DFT results

cristobalite-type BAsO$_{4}$, ε$_{biax}$ = -1.2% in the (110) plane by LDA → elastic strain energy 1.208 meV/atom, mean biaxial stress (tension positive) -1.525 GPa
monoclinic lanthanum silver oxide La$_{2}$Ag$_{2}$O$_{5}$ in C2/m, ε$_{biax}$ = -3% in the (100) plane by SevenNet-l3i5 (machine-learned potential) → elastic strain energy 16.09 meV/atom, mean biaxial stress (tension positive) -5.722 GPa
rhombohedral scandium zinc tin oxide Sc$_{2}$ZnSnO$_{6}$ in R3, uniaxially strained by -2% along [0001] by r2SCAN → elastic strain energy 2.754 meV/atom, uniaxial stress (tension positive) -3.777 GPa
SrAl2Te4 in P4/nbm, -3% biaxial strain in the (110) plane, other dimensions held by r2SCAN → elastic strain energy 15.17 meV/atom, mean biaxial stress (tension positive) -2.587 GPa
MgSiO$_{3}$ post-perovskite in Cmcm, uniaxially strained by +2% along [010] by SCAN+rVV10 → elastic strain energy 3.929 meV/atom, uniaxial stress (tension positive) 8.258 GPa
orthorhombic Cd$_{2}$Zn$_{2}$S$_{3}$Se in Cmm2, uniaxially strained by +2.4% along [010] by BEEF-vdW → elastic strain energy 2.303 meV/atom, uniaxial stress (tension positive) 1.365 GPa
wurtzite ZnTe in P63mc, +3% uniaxial strain along [0001] by r2SCAN → elastic strain energy 6.567 meV/atom, uniaxial stress (tension positive) 2.620 GPa
trigonal sodium thorium phosphide Na$_{2}$ThP$_{2}$ in P$\bar{3}$m1, uniaxially strained by +4.5% along [0001] by r2SCAN → elastic strain energy 7.367 meV/atom, uniaxial stress (tension positive) 1.976 GPa
tetragonal TaAsO$_{5}$ in P4/nmm, uniaxially strained by -2.4% along [110] by r²SCAN+rVV10 → elastic strain energy 3.610 meV/atom, uniaxial stress (tension positive) -3.743 GPa
InN in F-43m, +2.4% uniaxial strain along [111] by r2SCAN → elastic strain energy 5.763 meV/atom, uniaxial stress (tension positive) 5.137 GPa
rhombohedral cadmium iron silicide Cd$_{2}$Fe$_{3}$Si in R$\bar{3}$m, ε$_{biax}$ = +0.8% in the (0001) plane by SevenNet-0 (machine-learned potential) → elastic strain energy 0.843 meV/atom, mean biaxial stress (tension positive) 1.166 GPa
tetragonal LaCu$_{2}$BiO$_{2}$Se$_{2}$ in P4mm, under biaxial strain of +1.5% in the (100) plane, other dimensions fixed by r²SCAN+D3(BJ) → elastic strain energy 4.649 meV/atom, mean biaxial stress (tension positive) 2.755 GPa